At the HSE06 hybrid DFT level, Ga₂S₂Te [No. 9] (-1.5% [100] uniaxial strain) shows a min. optical phonon freq. at Γ (imag. as negative) of 55.94 cm-1.